Calculated properties

compound & symmetry & system & method & remark & result \\
\hline
Ca$_{2}$PbSnO$_{6}$ & - & (010)-oriented slab, ~12 Å thick, indexed on the ordered crystal's axes, outermost O replaced by S & vdW-DF2 & - & calculated band gap E$_{g}$ 0.83 eV \\
Ba$_{5}$Au$_{2}$Ga & I4/mcm, #140 & neutral Ba vacancy defect (8-fold site), supercell of 32 atoms & HSE & - & electronic DOS in a window of about ±0.4 eV centered on the Fermi energy 0.799 states/eV per atom \\
Co$_{2}$AlSi$_{2}$ & P$\bar{3}$m1, #164 & Sc incorporated on the Al sublattice, 1/9 substitution & SCAN+rVV10 & doubtful: it includes the strain energy of another functional's geometry & substitution energy 0.77 eV \\
Ti3Ga5 & Pmmm & neutral Ga vacancy (site 1 of 4), 32-atom cell & HSE & - & electronic DOS in a window of about ±0.4 eV centered on the Fermi energy 0.390 states/eV per atom \\
Zr$_{6}$AlN & R$\bar{3}$, #148 & (11$\bar{2}$0) face, 12.6 Å thin film & r²SCAN & - & WF 3.56 eV \\
CaZrO$_{3}$ & R$\bar{3}$, #148 & (0001) face, 10.1 Å thin film & DFT-LDA & doubtful: it includes the strain energy of another functional's geometry & surface energy per unit area 1.10 J m-2 \\
Au$_{2}$SnSb & R$\bar{3}$m, #166 & (11$\bar{2}$0) face, 14.2 Å thin film & HSE & - & WF 4.58 eV \\
NaMgCuF$_{6}$ & P312, #149 & - & GGA-PBEsol & - & maximum local spin moment 1.120 Bohr magnetons \\